Q: What does r2SCAN give for a neutral tantalum vacancy defect (Vac_Ta) (site 1 of 2) in Ta2WMoP4 (Amm2, no. 38) (24-atom host supercell)?
A: The density of states within about 0.4 eV of the Fermi energy is 0.347 states/eV per atom.

Task: estimate the GFN1-xTB (tight binding) result for a phosphorus substitutional on carbon (P_C) (site 3 of 6) in TaSi5C6 (P3m1, no. 156) (1 in every 24 substituted).
Answer: density of states within about 0.4 eV of the Fermi energy 0.195 states/eV per atom

Q: What does MS2 give for MnCuIn4 (I422, no. 97) (remark: not the ground state)?
A: The density of states within about 0.4 eV of the Fermi energy is 0.566 states/eV per atom, the spin polarization near EF is -28.08 % and the largest on-site spin moment is 3.238 Bohr magnetons.

Task: estimate the LDA+U result for a mercury substitutional on indium (Hg_In) in In2MnFeO6 (P-6m2, no. 187) (1 in every 6 substituted) (remark: not the ground state).
Answer: density of states within about 0.4 eV of the Fermi energy 0.117 states/eV per atom, spin polarization near EF 92.26 %, net spin magnetic moment per cell 26 Bohr magnetons and largest on-site spin moment 4.058 Bohr magnetons